DFT results

| crystal | case | functional | remark | principal HFCC A(⁷⁵As), smallest in magnitude [MHz] | ⁷⁵As A-tensor principal value (second largest in magnitude) [MHz] | ⁷⁵As principal hyperfine coupling constant of largest magnitude [MHz] |
|---|---|---|---|---|---|---|
| GaAs | O-on-As substitution, charge 0, spin 1/2, about C3v symmetry, nucleus: As with 4 Ga at 2.45 to 2.46 Å, 10.08 Å from the atom with the most spin, mean of 3 alike | HSE06 | this charge is never the stable one; the isotropic part lacks core polarization; in a test radical the isotropic part was over 25% off the all-electron value | 7.90 | 8.36 | 8.76 |
| baddeleyite (ZrO2) | As-on-Zr substitution, charge 0, spin 1/2, about C1 symmetry, nucleus: As with 4 O at 1.78 to 2.15 Å, part of the defect and with the most spin | HSE06 | this charge is never the stable one; the isotropic part lacks core polarization; in a test radical the isotropic part was over 25% off the all-electron value | 4634 | 4652 | 4931 |
| Si | Zn on a lattice site next to As on a lattice site, charge 0, spin 1/2, about Cs symmetry, nucleus: As with 3 Si at 2.39 Å and 1 Zn at 2.45 Å, part of the defect, 3.93 Å from the atom with the most spin | HSE06 | the isotropic part lacks core polarization; in a test radical the isotropic part was over 25% off the all-electron value | -17.6 | -23.2 | -24.7 |
| low quartz (SiO2) | P-on-Si substitution next to an As-on-Si substitution, charge +1, spin 1/2, about C1 symmetry, nucleus: As with 4 O at 1.72 to 2.01 Å, part of the defect and with the most spin | HSE06 | this charge is never the stable one; the isotropic part lacks core polarization; in a test radical the isotropic part was over 25% off the all-electron value | 4419 | 4457 | 4719 |
| m-HfO2 | As-on-O substitution, charge 0, spin 1/2, on the O site with 3 Hf at a mean 2.08 Å, about C1 symmetry, nucleus: As with 4 Hf at 2.46 to 2.79 Å and 3 O at 2.59 to 2.79 Å, part of the defect and with the most spin | HSE06 | this charge is never the stable one; the isotropic part lacks core polarization; in a test radical the isotropic part was over 25% off the all-electron value | -191 | -196 | 491 |
| corundum (Al2O3) | As-on-O substitution, charge 0, spin 1/2, about C2 symmetry, nucleus: As with 4 Al at 2.15 to 2.28 Å, part of the defect and with the most spin | HSE06 | the isotropic part lacks core polarization; in a test radical the isotropic part was over 25% off the all-electron value | -258 | -260 | 529 |